{"compound": "gaseous MoCl3(OMe)", "system": "name: trichloro(methoxo)molybdenum", "method": "ωB97M-V without VV10//ωB97X-D3(BJ)", "μ [D]": 3.31}
{"compound": "gaseous Ru(N2)", "system": "name: (dinitrogen)ruthenium", "method": "ωB97M-V without VV10//ωB97X-D3(BJ)", "μ [D]": 2.82}
{"compound": "gaseous W(NH2)F5", "method": "ωB97X-D3(BJ)", "dipole moment μ [D]": 3.95}
{"compound": "gaseous AsH2(OMe)", "method": "PBE0-D3(BJ)", "electric dipole moment [D]": 1.31, "E_HOMO [eV]": -7.90, "computed ε_LUMO − ε_HOMO [eV]": 7.27, "zero-point vibrational correction [kJ mol⁻¹]": 151.1, "absolute entropy at 298 K (standard state) [J/(mol K)]": 296, "wavenumber of the strongest IR-active mode in the harmonic approximation [cm-1]": 2116}
{"compound": "gaseous Ta(NMe2)4", "system": "name: tetrakis(dimethylamido)tantalum", "method": "ωB97M-V without VV10//ωB97X-D3(BJ)", "μ [D]": 0.00}
{"compound": "isolated system of one neutral cobalt atom and one neutral copper atom", "system": "lowest-lying state found, taken as positive with the positive pole at Cu", "method": "scalar-relativistic r²SCAN", "permanent dipole moment (PDM) at R = 0.6 Å [D]": -0.56, "permanent dipole moment (PDM) at R = 0.7 Å [D]": -0.76, "permanent dipole moment (PDM) at R = 0.8 Å [D]": -1.47, "permanent dipole moment (PDM) at R = 0.9 Å [D]": -0.27, "permanent dipole moment (PDM) at R = 1 Å [D]": -1.99, "permanent dipole moment (PDM) at R = 1.1 Å [D]": -1.97}
{"compound": "isolated system of one neutral zinc atom and one neutral tantalum atom", "system": "lowest-lying state found, taken as positive with the positive pole at Ta", "method": "scalar-relativistic r²SCAN", "permanent dipole moment (PDM) at R = 2.4 Å [D]": 1.30, "permanent dipole moment (PDM) at R = 2.6 Å [D]": 1.22}
{"compound": "isolated system of one neutral gallium atom and one neutral zirconium atom", "system": "lowest-lying state found, taken as positive with the positive pole at Zr", "method": "scalar-relativistic r²SCAN", "permanent dipole moment (PDM) at R = 0.3 Å [D]": -0.25, "permanent dipole moment (PDM) at R = 0.35 Å [D]": 0.21, "permanent dipole moment (PDM) at R = 0.4 Å [D]": 3.30, "permanent dipole moment (PDM) at R = 0.45 Å [D]": 3.79, "permanent dipole moment (PDM) at R = 0.5 Å [D]": 3.15, "permanent dipole moment (PDM) at R = 0.6 Å [D]": 3.57}
{"compound": "gaseous In(C5H6ClO2)3 (C5H6ClO2 has SMILES CC(=O)C(Cl)=C(C)[O-])", "system": "from the crystal with space group C2/c, 2 formula units per primitive cell, hypothetical packing copied from the Fe analogue", "method": "rev-vdW-DF2", "dipole moment μ [D]": 0.37, "mean In-O bond length [Å]": 2.153}
{"compound": "gaseous [TaEt5]2", "method": "PBE0-D3(BJ)", "electric dipole moment [D]": 0.06, "E_HOMO [eV]": -6.35, "computed ε_LUMO − ε_HOMO [eV]": 5.19, "zero-point vibrational correction [kJ mol⁻¹]": 1685.3, "absolute entropy at 298 K (standard state) [J/(mol K)]": 993, "wavenumber of the strongest IR-active mode in the harmonic approximation [cm-1]": 3030}
{"compound": "gaseous V(SH)4", "system": "name: tetrakis(sulfanyl)vanadium", "method": "ωB97M-V without VV10//ωB97X-D3(BJ)", "μ [D]": 0.01}
{"compound": "gaseous WH(NH2NH)Cp2", "method": "ωB97X-D3(BJ)", "dipole moment μ [D]": 2.88}
{"compound": "gaseous Rh((CH3)3CNH)(CH2CHCH2)2", "method": "ωB97X-D3(BJ)", "dipole moment μ [D]": 1.93}
{"compound": "isolated system of one neutral cobalt atom and one neutral ruthenium atom", "system": "lowest-lying state found, taken as positive with the positive pole at Ru", "method": "scalar-relativistic r²SCAN", "permanent dipole moment (PDM) at R = 0.7 Å [D]": 1.35, "permanent dipole moment (PDM) at R = 0.8 Å [D]": 1.25, "permanent dipole moment (PDM) at R = 0.9 Å [D]": 1.15, "permanent dipole moment (PDM) at R = 1 Å [D]": 0.95, "permanent dipole moment (PDM) at R = 1.1 Å [D]": 1.03, "permanent dipole moment (PDM) at R = 1.2 Å [D]": 1.18}
{"compound": "gaseous PH2(iPr)", "method": "PBE0-D3(BJ)", "electric dipole moment [D]": 1.33, "E_HOMO [eV]": -7.08, "computed ε_LUMO − ε_HOMO [eV]": 6.82, "zero-point vibrational correction [kJ mol⁻¹]": 292.7, "absolute entropy at 298 K (standard state) [J/(mol K)]": 323, "wavenumber of the strongest IR-active mode in the harmonic approximation [cm-1]": 2390}
{"compound": "isolated system of one neutral boron atom and one neutral aluminum atom", "system": "lowest-lying state found, taken as positive with the positive pole at Al", "method": "scalar-relativistic r²SCAN", "permanent dipole moment (PDM) at R = 0.3 Å [D]": -0.30, "permanent dipole moment (PDM) at R = 0.35 Å [D]": 0.07, "permanent dipole moment (PDM) at R = 0.4 Å [D]": 0.47, "permanent dipole moment (PDM) at R = 0.45 Å [D]": 0.80, "permanent dipole moment (PDM) at R = 0.5 Å [D]": 1.02, "permanent dipole moment (PDM) at R = 0.6 Å [D]": 1.24}
{"compound": "gaseous NbBr3", "method": "PBE0-D3(BJ)", "electric dipole moment [D]": 0.94, "E_HOMO [eV]": -6.30, "computed ε_LUMO − ε_HOMO [eV]": 2.71, "zero-point vibrational correction [kJ mol⁻¹]": 5.9, "absolute entropy at 298 K (standard state) [J/(mol K)]": 384, "wavenumber of the strongest IR-active mode in the harmonic approximation [cm-1]": 278}
{"compound": "an isolated pair of neutral H and O atoms", "system": "lowest electronic state found, positive if the O end is positive", "method": "scalar-relativistic r²SCAN", "permanent dipole moment (PDM) at R = 0.25 Å [D]": -0.98, "permanent dipole moment (PDM) at R = 0.3 Å [D]": -1.10, "permanent dipole moment (PDM) at R = 0.35 Å [D]": -1.19, "permanent dipole moment (PDM) at R = 0.4 Å [D]": -1.25, "permanent dipole moment (PDM) at R = 0.45 Å [D]": -1.30, "permanent dipole moment (PDM) at R = 0.5 Å [D]": -1.35}
{"compound": "isolated system of one neutral chromium atom and one neutral lutetium atom", "system": "lowest-lying state found, taken as positive with the positive pole at Lu", "method": "scalar-relativistic r²SCAN", "permanent dipole moment (PDM) at R = 1.3 Å [D]": -0.18, "permanent dipole moment (PDM) at R = 1.4 Å [D]": 0.20, "permanent dipole moment (PDM) at R = 1.5 Å [D]": 0.78, "permanent dipole moment (PDM) at R = 1.6 Å [D]": 0.72, "permanent dipole moment (PDM) at R = 1.8 Å [D]": 0.83, "permanent dipole moment (PDM) at R = 2 Å [D]": 0.88}
{"compound": "gaseous [Be(NEt2)2]2", "method": "PBE0-D3(BJ)", "electric dipole moment [D]": 0.64, "E_HOMO [eV]": -5.56, "computed ε_LUMO − ε_HOMO [eV]": 5.32, "zero-point vibrational correction [kJ mol⁻¹]": 1484.4, "absolute entropy at 298 K (standard state) [J/(mol K)]": 760, "wavenumber of the strongest IR-active mode in the harmonic approximation [cm-1]": 3120}
{"compound": "gaseous CdCl2", "system": "name: cadmium dichloride", "method": "ωB97M-V without VV10//ωB97X-D3(BJ)", "μ [D]": 0.00}
{"compound": "gaseous Ga2(hmds)2(Me)2(NH2)2", "system": "from the crystal with space group P21/c, 2 formula units per primitive cell", "method": "rev-vdW-DF2", "dipole moment μ [D]": 0.00, "mean Ga-N bond length [Å]": 1.985, "mean Ga-C bond length [Å]": 1.969}
{"compound": "isolated system of one neutral phosphorus atom and one neutral cesium atom", "system": "lowest-lying state found, taken as positive with the positive pole at Cs", "method": "scalar-relativistic r²SCAN", "permanent dipole moment (PDM) at R = 2 Å [D]": 5.86, "permanent dipole moment (PDM) at R = 2.2 Å [D]": 6.58, "permanent dipole moment (PDM) at R = 2.4 Å [D]": 6.46, "permanent dipole moment (PDM) at R = 2.6 Å [D]": 7.62}
{"compound": "isolated system of one neutral argon atom and one neutral lutetium atom", "system": "lowest-lying state found, taken as positive with the positive pole at Lu", "method": "scalar-relativistic r²SCAN", "permanent dipole moment (PDM) at R = 0.3 Å [D]": -0.55, "permanent dipole moment (PDM) at R = 0.35 Å [D]": -2.81, "permanent dipole moment (PDM) at R = 0.4 Å [D]": -4.70, "permanent dipole moment (PDM) at R = 0.45 Å [D]": -2.74, "permanent dipole moment (PDM) at R = 0.5 Å [D]": -2.40, "permanent dipole moment (PDM) at R = 0.6 Å [D]": -2.01}
{"compound": "isolated system of one neutral chlorine atom and one neutral arsenic atom", "system": "lowest-lying state found, taken as positive with the positive pole at As", "method": "scalar-relativistic r²SCAN", "permanent dipole moment (PDM) at R = 0.5 Å [D]": -2.56, "permanent dipole moment (PDM) at R = 0.6 Å [D]": -1.47, "permanent dipole moment (PDM) at R = 0.7 Å [D]": -1.56, "permanent dipole moment (PDM) at R = 0.8 Å [D]": -1.57, "permanent dipole moment (PDM) at R = 0.9 Å [D]": -1.72, "permanent dipole moment (PDM) at R = 1 Å [D]": -1.95}
{"compound": "gaseous TiCl4(CO)", "system": "name: carbonyltetrachlorotitanium", "method": "ωB97M-V without VV10//ωB97X-D3(BJ)", "μ [D]": 1.61}
{"compound": "gaseous IrH(SiHCl2)(acac)(CO)", "system": "acac: acetylacetonate", "method": "ωB97X-D3(BJ)", "dipole moment μ [D]": 5.30}
{"compound": "gaseous IrMe", "system": "name: methyliridium", "method": "ωB97M-V without VV10//ωB97X-D3(BJ)", "μ [D]": 0.58}
{"compound": "gaseous V(OH)4", "system": "name: tetrahydroxovanadium", "method": "ωB97M-V without VV10//ωB97X-D3(BJ)", "μ [D]": 2.07}
{"compound": "gaseous GaMe(OH)", "system": "name: hydroxo(methyl)gallium", "method": "ωB97M-V without VV10//ωB97X-D3(BJ)", "μ [D]": 1.36}
{"compound": "gaseous MoCp(OMe)2", "system": "name: (cyclopentadienyl)dimethoxomolybdenum", "method": "ωB97M-V without VV10//ωB97X-D3(BJ)", "μ [D]": 1.90}
{"compound": "gaseous CrO2Br", "system": "name: bromodioxochromium", "method": "ωB97M-V without VV10//ωB97X-D3(BJ)", "μ [D]": 1.13}